* LiCl2 (space group P-1): HSE06 calculated E_g (direct) 4.15 eV, calculated energy gap including spin-orbit interaction 4.15 eV
* RbNaCaCl4 (space group Imma): HSE06 calculated E_g (direct) 6.22 eV, calculated energy gap including spin-orbit interaction 6.09 eV
* Rb2Co2PdS4 (space group C2/m): HSE06 calculated E_g (direct) 2.06 eV
* Li2CuUS4 (space group P2/m): HSE06 calculated E_g (direct) 0.58 eV